DFT results

AgPd6Mo in P4/mmm; r2SCAN; interband ε2 (0.5 eV): 67; interband ε2 (0.75 eV): 61; interband ε2 (1 eV): 60; interband ε2 (1.25 eV): 54; interband ε2 (1.5 eV): 64; interband ε2 (2 eV): 38
C12H12N2O4 in P-1; r²SCAN+rVV10; energy above hull: 160 meV/atom; cohesive energy: 5.06 eV/atom; density: 1.53 g/cm³
TlNpO4 in C2/c; HSE06; calculated band gap: 3.0 eV
SrNiAuSn2 in P4/nmm; r2SCAN; unscreened plasma energy of free electrons: 5.15 eV; least unscreened plasma energy over polarisations: 4.84 eV; lowest plasmon: 12.13 eV; plasmonic quality −ε1/ε2 at 633 nm: 0.58; sunlight absorbed by an opaque piece: 37 %; daylight through a 10 nm film: 35 %
Ag2NaSbCl6 in R3; r²SCAN+rVV10; electron effective mass: 1.30 electron masses
AuNiZr4 in P4/mcc; r2SCAN; absorption of a small sphere in water (400 to 700 nm): 17 μm²/μm³; absorption of a small sphere in water (700 to 1350 nm): 3.9 μm²/μm³
ThCo2GeC in Cmcm; r2SCAN; band centre from the Fermi level (filled shells, Ge 4s): -9.50 eV; electrons per atom (filled shells, Ge 4p): 3.0; band centre from the Fermi level (filled shells, Ge 4p): -3.65 eV; electrons per atom (filled shells, C 2p): 3.1; band centre from the Fermi level (filled shells, C 2p): -4.15 eV
La2Au4Ge3Sb in P-4m2; r2SCAN; reflectance (450 nm): 54 %; reflectance (550 nm): 55 %; reflectance (633 nm): 56 %; reflectance (650 nm): 56 %
ReMgLi4O6 in C2; HSE06; sizes of the largest moments within atomic spheres (Re): 0.43 μB
FeSc3 in Immm; r2SCAN; formation energy: 0.1 eV per atom
Ga2BaTe4 in Cccm; r²SCAN + SOC; valence spin splitting: 0.00 meV; valence spin splitting coefficient α: 0.00 eV Å; conduction spin splitting: 0.00 meV; conduction spin splitting coefficient α: 0.00 eV Å
K2Se2S in Cmc21; HSE06; calculated band gap: 1.8 eV
hexagonal close-packed Lu; r2SCAN; states at the Fermi level: 0.81 per eV per atom
Cs3AcSb2O8 in P-3m1; r2SCAN; r2SCAN gap without the coupling: 3.51 eV
W2TlCsO8 in P-3m1; r2SCAN; hole mass (in the ab plane): 4.5 m_e; hole mass (along c): 4.4 m_e
K2PmPuTe4 in P2/m; r²SCAN+rVV10; distance to the next valence band of its spin: 0.12 eV